Calculated properties

crystal & case & functional & remark & lasting change in total energy on going from the undisturbed target and free incident particle to the relaxed target plus any departed particles at rest [eV] \\
\hline
Si(111), with one H on each top Si atom, after 5.2 exchanges per nm² of H for F & one impact of a neutral 25 eV Ar atom, incident along the normal, aimed at a point 0.1 Å from the highest Si atom, on a line that passes 0.10 Å from H 1.5 Å above the top and 0.10 Å from Si at the top, slab at 0 K & r²SCAN+rVV10 on r²SCAN geometries & not checked against measurements; one trajectory, not a mean & 9.08 \\
GaN(0001) with 0.75 ML Cl (three per four top-layer Ga atoms) & one impact of a neutral 25 eV Ar atom, along the surface normal, aimed 0.1 Å off the outermost atom (Cl), line of flight 0.13 Å from Cl located 2.1 Å above the top and 0.40 Å from Ga at the top, substrate at 0 K & RPBE on r²SCAN geometries & not checked against measurements; one trajectory, not a mean; too near zero to tell its sign & -0.03 \\